Zn2STe (Cm), Bi_Te (site 2 of 3), 1 in 9 | SG4 (remark: doubtful: it includes the strain energy of another functional's geometry) | substitutional energy: 1.71 eV
CrB-type YSi, Sn_Si, 1 in 16 | DFT (r2SCAN) | substitutional energy: 0.50 eV
Cu3SbS4 (P-43m), Mg_Cu, 1 in 12 | vdW-DF2 (remark: doubtful: it includes the strain energy of another functional's geometry) | substitutional energy: -2.62 eV
Ba4PBiO (I4mm), Sb_Bi, 1 in 5 | hybrid DFT (HSE06) | substitutional energy: -0.27 eV
SrAu2ZnGa (I-4m2), In substituting for Ga, 1 in 5 | DFT (PBEsol) | substitutional energy: 0.18 eV
cubic ZrV2O7 (Pa-3), Pd_Zr, 1 in 4 | hybrid DFT (HSE06) | substitutional energy: 11.37 eV
MgLa2CBi (P4/mmm), Cd_Mg, 1 in 6 | PET-MAD-S 1.6 (machine-learned potential) | substitutional energy: 0.70 eV
Cd5ZnS2Te4 (P1), I_Te (site 3 of 4), 1 in 8 | hybrid DFT (HSE06) (remark: doubtful: it includes the strain energy of another functional's geometry) | substitutional energy: 1.11 eV
D022 TaAl3, Zr_Ta, 1 in 9 | DFT (r2SCAN) | substitutional energy: -0.44 eV
TaNbO5 (Cc), Re substituting for Ta, 1 in 4 | DFT (PBEsol) | substitutional energy: 5.42 eV
AgCu3Al12 (Fmmm), Pd substituting for Cu (next to 4 Ag and 8 Al), 1 in 6 | DFT-LDA (remark: doubtful: it includes the strain energy of another functional's geometry) | substitutional energy: -1.35 eV
Fe2AgS3 (Cmce), Bi substituting for S (4-fold site), 1 in 12 | DFT (PBEsol) (remark: doubtful: it relaxed to a cell whose proportions differ from the given one's by over 8%) | substitutional energy: 1.74 eV
V2Ru3Ir3 (P-6m2), Au_Ir, 1 in 9 | TM (remark: doubtful: it includes the strain energy of another functional's geometry) | substitutional energy: 1.17 eV
Al3B2As5 (Cm), Ge substituting for As (next to 2 Al and 2 B), 1 in 25 | hybrid DFT (HSE06) (remark: doubtful: it includes the strain energy of another functional's geometry) | substitutional energy: 1.62 eV
Ag3NO3Se (R3c), Bi_Se, 1 in 4 | DFT (r2SCAN) | substitutional energy: 1.36 eV
stannite-type Cu2CdGeTe4, Ti_Cd, 1 in 5 | DFT (r2SCAN) (remark: doubtful) | substitutional energy: 0.08 eV
Sr3Pt7Au2 (C2/m), Ag substituting for Au, 1 in 6 | r2SCAN+SOC (remark: doubtful: it includes the strain energy of another functional's geometry) | substitutional energy: 0.25 eV
TaW2MoP4 (P3m1), B_P (next to 3 Mo and 3 W), 1 in 16 | PET-MAD-S 1.6 (machine-learned potential) | substitutional energy: 0.74 eV
Ni2B (I4/mcm), Mn_Ni, 1 in 16 | MACE-MPA-0 (machine-learned potential) | substitutional energy: -0.05 eV
cubic perovskite CsSrF3, S_F, 1 in 21 | hybrid DFT (HSE06) | substitutional energy: 5.36 eV
Ta2MoSe4Te2 (P3m1), Cl_Te (site 2 of 2), 1 in 8 | rVV10 | substitutional energy: -0.83 eV
SrY2Al9 (R-3m), Ba_Sr, 1 in 4 | MS0 (remark: doubtful: it includes the strain energy of another functional's geometry) | substitutional energy: -0.05 eV
Mg2InBi (Pmmn), Cd_In, 1 in 8 | hybrid DFT (HSE06) (remark: doubtful) | substitutional energy: 0.05 eV
chalcopyrite ZnSiAs2 (I-42d), Be substituting for Si, 1 in 8 | hybrid DFT (HSE06) (remark: doubtful: it includes the strain energy of another functional's geometry) | substitutional energy: 1.50 eV